First-principles data

| formula | symmetry | case | theory | remark | result |
|---|---|---|---|---|---|
| protolytic elimination of HCl from SiCl₂I₂ + HI to form SiClI₃ in the gas phase | - | - | transition-state theory with Eckart tunneling on ωB97M-V//ωB97X-D3(BJ) | this method missed its lab check on rates | log10 rate constant (cm3 molecule-1 s-1, 100 °C, high-P limit) -39.0; log10 rate constant (cm3 molecule-1 s-1, 200 °C, high-P limit) -33.6; log10 rate constant (cm3 molecule-1 s-1, 300 °C, high-P limit) -30.1; log10 rate constant (cm3 molecule-1 s-1, 400 °C, high-P limit) -27.7 |
| wurtzite CdS | P63mc | interstitial Pt | DFT-HSE06 | a lower state may be missing; a further charge may be stable; this method missed its lab check | maximum stable charge state 2 e; lowest stable charge state 0.00 e |